Computed values

We ran DFT-LDA on PoCl<sub>4</sub> (polonium(IV) chloride) in I4<sub>1</sub>/amd, #141 and found that its depth of absorption at 30.4 nm by TDDFT is 128.1 nm, its depth of absorption at 58.4 nm by TDDFT is 11.6 nm, its reflectance at 30.4 nm by TDDFT is 0.25 %, its reflectance at 58.4 nm by TDDFT is 9.3 % and its depth of absorption at 30.4 nm over that at 58.4 nm is 11.0.
We ran r²SCAN on LaNi<sub>2</sub>Bi<sub>2</sub> in P4/nmm, #129 and found that its density is 10.15 g/cm³, its energy above competing phases is 99 meV/atom, its cohesive energy is 3.98 eV/atom and its states at Fermi level is 0.42 per eV per atom.
We ran phonons alone in PBEsol, at 300 K on YNbGeH in I4/mmm and found that its mean free path of electrons at 300 K is 10.6 nm.
We ran HSE on Cd<sub>2</sub>As<sub>3</sub>I in C2/c, #15 and found that its calculated least direct gap is 1.85 eV, its density is 5.84 g/cm³ and its energy above competing phases is 4 meV/atom.
We ran HSE on RaHgTeS in Cmc2<sub>1</sub>, #36 and found that its calculated least direct gap is 1.45 eV.
We ran G₀W₀@r2SCAN, before the exciton on NaBa<sub>2</sub>AgO<sub>4</sub> in I4/mmm, #139 and found that its calculated band gap by G0W0, before the exciton is 3.11 eV.
We ran r2SCAN+rVV10 on SrSeO<sub>3</sub> (strontium selenite) in P2<sub>1</sub>/m, #11 and found that its lowest optical vibration is 79 cm⁻¹, its highest vibration at Γ, with the longitudinal shift is 827 cm⁻¹, its total width of the hyperbolic ranges is 369 cm⁻¹ and its lowest polar vibration is 79 cm⁻¹.
We ran r²SCAN on Sc(CN<sub>2</sub>)F in Pmmm, #47 and found that its formation energy is -1.75 eV per atom.
We ran r²SCAN on ZnNH (zinc imide) in Pca2<sub>1</sub>, #29 and found that its hole mass in the heaviest direction is 14.96 mₑ, its holes' distance to the next band at their edge is 0.12 eV, its electrons' least distance to the next band, among the states near their edge is 2.45 eV, its holes' least distance to the next band, among the states near their edge is 0.06 eV and its mean electron mass within the layers in r2SCAN is 0.16 mₑ.
We ran r2SCAN, from the elastic constants on KAsH2 in C2 and found that its longitudinal sound speed of a polycrystal is 3.11 km/s, its shear sound speed of a polycrystal is 1.82 km/s and its Debye temperature from the elastic constants is 213 K.
When orthorhombic strontium bismuth tantalum oxide in Cmc2<sub>1</sub>, #36 is calculated with r²SCAN, the calculated least direct gap is 2.95 eV. Experimentally, it has a band gap of 3.94 eV (photoconductivity).
When BiThTe in P4/nmm, #129 is calculated with r²SCAN, the share of sunlight that a flat surface absorbs is 52 %, the plasmonic quality −ε1/ε2 at 633 nm is 0.00, the reflectance at 633 nm is 35 % and the transmittance of daylight through a film 10 nm thick is 37 %.